[PET-OMat-S (machine-learned potential)] clinocervantite (antimony tetroxide), +1.6% uniaxial deformation along [001]: energy relative to the unstrained cell = 0.968 meV/atom, uniaxial stress, positive in tension = 1.592 GPa
[MACE-MPA-0 (machine-learned potential)] In3Ru in P42/mnm, tetragonal, +2.4% biaxial strain parallel to (001): energy relative to the unstrained cell = 10.99 meV/atom, mean in-plane stress, positive in tension = 3.191 GPa
[PET-OMat-S (machine-learned potential)] Cd2Ta3Sc3 in P-4m2, tetragonal, +2% biaxial strain parallel to (100): energy relative to the unstrained cell = 4.400 meV/atom, mean in-plane stress, positive in tension = 1.801 GPa
[PET-OMat-S (machine-learned potential)] rutile (titanium dioxide), -1.2% biaxial strain parallel to (001): energy relative to the unstrained cell = 3.240 meV/atom, mean in-plane stress, positive in tension = -4.085 GPa
[PET-OMat-S (machine-learned potential)] Nb2TaN3 in P21/m, monoclinic, -2% uniaxial deformation along [001]: energy relative to the unstrained cell = 3.063 meV/atom, uniaxial stress, positive in tension = -4.522 GPa
[MACE-MPA-0 (machine-learned potential)] Sn3Ge6Si in R3m, rhombohedral, -0.5% biaxial strain parallel to (0001): energy relative to the unstrained cell = 0.456 meV/atom, mean in-plane stress, positive in tension = -0.562 GPa
[PBEsol] Sn2GeSiO8 in C2, -1.5% biaxial strain in the (001) plane, other dimensions held: energy relative to the unstrained cell = 0.849 meV/atom, mean in-plane stress, positive in tension = -0.194 GPa
[r2SCAN+rVV10] Mo3W2N5 in P-6m2, hexagonal, +1.6% uniaxial deformation along [0001] (remark: doubtful: it includes the strain energy of another functional's geometry): energy relative to the unstrained cell = 7.652 meV/atom
[LDA] TiHfSrBaO6 in Pmm2, orthorhombic, -1.5% biaxial strain parallel to (001): energy relative to the unstrained cell = 7.637 meV/atom, mean in-plane stress, positive in tension = -6.186 GPa
[PBEsol] Hg2P3Cl in C2/c, monoclinic, -0.8% uniaxial deformation along [100]: energy relative to the unstrained cell = 0.192 meV/atom, uniaxial stress, positive in tension = -0.362 GPa
[PET-OMat-S (machine-learned potential)] Cd3ZnSSe3 in Pm, +2.4% biaxial strain in the (001) plane: energy relative to the unstrained cell = 7.294 meV/atom, mean in-plane stress, positive in tension = 1.770 GPa
[GFN1-xTB (tight binding)] NbTi3N4 in P4/mmm, tetragonal, +2.4% uniaxial deformation along [110]: energy relative to the unstrained cell = 4.998 meV/atom, uniaxial stress, positive in tension = 7.080 GPa
[PET-MAD-S 1.6+D3(BJ) (machine-learned potential)] Mg2ZnO3 in C2/m, -1% biaxial strain in the (001) plane: energy relative to the unstrained cell = 2.158 meV/atom, mean in-plane stress, positive in tension = -3.757 GPa
[PBE] Cs2TlBiBr6 in Fm-3m, +1.5% biaxial strain in the (001) plane: energy relative to the unstrained cell = 1.886 meV/atom, mean in-plane stress, positive in tension = 0.466 GPa
[PET-OMat-S (machine-learned potential)] NiFe3O4 in Pmmm, orthorhombic, biaxially strained by +2% in the (001) plane, cell otherwise fixed: energy relative to the unstrained cell = 8.801 meV/atom, mean in-plane stress, positive in tension = 6.537 GPa
[LDA] tetragonal barium titanate, under uniaxial strain of +2% in the [100] direction, other dimensions fixed: energy relative to the unstrained cell = 4.727 meV/atom, uniaxial stress, positive in tension = 6.100 GPa
[PET-OMat-S (machine-learned potential)] SiGe in P-3m1, trigonal, +1.2% biaxial strain parallel to (0001): energy relative to the unstrained cell = 3.445 meV/atom, mean in-plane stress, positive in tension = 2.069 GPa
[r2SCAN] LiBaTeF in P4/nmm, tetragonal, -2.4% biaxial strain parallel to (110): energy relative to the unstrained cell = 6.314 meV/atom, mean in-plane stress, positive in tension = -1.644 GPa
[PBE] Zn4SeTe3 in R3m, +0.75% uniaxial strain along [0001]: energy relative to the unstrained cell = 0.337 meV/atom, uniaxial stress, positive in tension = 0.578 GPa
[SevenNet-l3i5 (machine-learned potential)] Ba2FeNbO6 (barium iron niobate) in P4/mmm, tetragonal, shear strain of +2.4% between the [100] and [001] directions: energy relative to the unstrained cell = 2.146 meV/atom, shear stress = 2.048 GPa
[r2SCAN] In3P2As in P3m1, -1.5% biaxial strain in the (0001) plane, other dimensions held: energy relative to the unstrained cell = 6.220 meV/atom, mean in-plane stress, positive in tension = -2.549 GPa
[PBEsol] vacancy-ordered double perovskite cesium hexachlorostannate, -3% biaxial strain parallel to (001): energy relative to the unstrained cell = 3.790 meV/atom, mean in-plane stress, positive in tension = -0.695 GPa
[PBEsol] Al3GaIn2N6 in Cm, monoclinic, +1.2% uniaxial deformation along [100]: energy relative to the unstrained cell = 1.223 meV/atom, uniaxial stress, positive in tension = 2.778 GPa
[PET-OMat-S (machine-learned potential)] Al2In4P3As3 in Pmm2, orthorhombic, -3% biaxial strain parallel to (001): energy relative to the unstrained cell = 13.41 meV/atom, mean in-plane stress, positive in tension = -2.844 GPa